First-principles data

atomic S on the Al-terminated Al3Ti(110) surface, 1.4 S atoms/nm², most stable site; r²SCAN+rVV10 on rescaled rev-vdW-DF2 geometries (remark: the same calculation in rev-vdW-DF2 missed its lab check on pure metals); S adsorption energy E_ads referenced to gas-phase H2S minus H2 (negative values are exothermic) -2.10 eV
clean (110) face of InSb, reaction As4(g) → As4* (adsorption of a growth species), 1.80 nm² cell; rev-vdW-DF2//r²SCAN+rVV10 (remark: not checked against measurements); energy of the adsorbed system relative to the separated surface and adsorbate -0.74 eV
H-covered InN(0001) surface, reaction InCH3(g) → InCH3* (adsorption of a growth species), H on three top atoms in four, 1.30 nm² cell; RPBE//r²SCAN+rVV10 (remark: not checked against measurements); energy of the adsorbed system relative to the separated surface and adsorbate -1.41 eV
atomic helium (one atom) on freestanding 1L 1H-MoSe2 with one vacancy in the top Se sublayer; HSE06-D3(BJ) on r²SCAN+rVV10 geometries (remark: r2SCAN+rVV10 missed its lab check on the few such cases measured); E_ads in the upper-side physisorption well (negative = bound) -0.036 eV
clean AlAs(001) with the β form of the centred (4×4) reconstruction, reaction InCl(g) → InCl* (adsorption of a growth species), 1.28 nm² cell; HSE06-D3(BJ)//r²SCAN+rVV10 (remark: not checked against measurements; a bond of the slab itself opens); E_adsorption (negative means bound) -1.26 eV
adsorbed N atom on PtSi(011) with Si termination, axes b < a < c, 1.3 N atoms/nm², most stable site; BEEF-vdW on rescaled rev-vdW-DF2 geometries (remark: the same calculation in rev-vdW-DF2 missed its lab check on pure metals; metastable, as a structure with a displaced host atom lies lower); adsorption energy of N relative to gas-phase NH3 − 3/2 H2 (negative = exothermic) 2.26 eV
atomic B on the Ni/Si-terminated NiSi(010) surface, axes b < a < c, 1.7 B atoms/nm², most stable site; RPBE on rescaled rev-vdW-DF2 geometries (remark: the same calculation in rev-vdW-DF2 missed its lab check on pure metals); adsorption energy of B relative to gas-phase BH3 − 3/2 H2 (negative = exothermic) -0.24 eV
O adsorbed on Al/Rh-terminated RhAl(110), 1.3 O atoms/nm², most stable site; r²SCAN+rVV10 on rescaled rev-vdW-DF2 geometries (remark: the same calculation in rev-vdW-DF2 missed its lab check on pure metals); O adsorption energy E_ads referenced to gas-phase H2O minus H2 (negative values are exothermic) -0.68 eV
clean GaAs(111)A-2×2, reaction InCl(g) → InCl* (adsorption of a growth species), 1.66 nm² cell; r²SCAN+rVV10 (remark: not checked against measurements); energy of the adsorbed system relative to the separated surface and adsorbate -0.65 eV
atomic F adsorbate on the Rh(100) slab, 1.7 F atoms/nm², most stable site; r²SCAN+rVV10 on rescaled rev-vdW-DF2 geometries (remark: the same calculation in rev-vdW-DF2 missed its lab check on pure metals); E_ads of F vs. HF(g) − ½ H2(g), negative if exothermic -0.39 eV
one Xe atom on free-standing monolayer 1H-MoS2 with a hole of one ring (three Mo and three S columns); rev-vdW-DF2 on r²SCAN+rVV10 geometries (remark: r2SCAN+rVV10 missed its lab check on the few such cases measured; the empty sheet may be in a higher spin state); Ead at the equilibrium physisorption distance (negative means bound) -0.570 eV
clean (001) surface of InAs in the β2(2×4) structure, reaction GaCH3(g) → GaCH3* (adsorption of a growth species), 2.96 nm² cell; r²SCAN+rVV10 (remark: not checked against measurements); energy of the adsorbed system relative to the separated surface and adsorbate -2.01 eV
atomic P on the TiN(100) surface, 1.4 P atoms/nm², most stable site; r²SCAN+rVV10 on rescaled rev-vdW-DF2 geometries (remark: the same calculation in rev-vdW-DF2 missed its lab check on pure metals); adsorption energy of P relative to gas-phase PH3 − 3/2 H2 (negative = exothermic) -0.23 eV
atomic P on the Al/Ni-terminated NiAl(110) surface, 1.4 P atoms/nm², most stable site; BEEF-vdW on rescaled rev-vdW-DF2 geometries (remark: the same calculation in rev-vdW-DF2 missed its lab check on pure metals); adsorption energy of P relative to gas-phase PH3 − 3/2 H2 (negative = exothermic) -0.89 eV
one Xe atom on free-standing monolayer h-BN with a triangular 16-atom hole (ten B and six N) whose 12 rim atoms are replaced by O, the relaxed defect's two sides differ, and one is called the upper; HSE06-D3(BJ) on r²SCAN+rVV10 geometries (remark: r2SCAN+rVV10 missed its lab check on the few such cases measured); E_ads in the upper-side physisorption well (negative = bound) -0.165 eV
one H2 molecule on free-standing pristine monolayer 1H-WS2; rev-vdW-DF2 on r²SCAN+rVV10 geometries (remark: r2SCAN+rVV10 missed its lab check on the few such cases measured); Ead at the equilibrium physisorption distance (negative means bound) -0.053 eV
adsorbed F atom on ZrSi2(021) with Si termination, axes c < a < b, 1.6 F atoms/nm², most stable site; r²SCAN+rVV10 on rescaled rev-vdW-DF2 geometries (remark: the same calculation in rev-vdW-DF2 missed its lab check on pure metals); E_ads of F vs. HF(g) − ½ H2(g), negative if exothermic -1.55 eV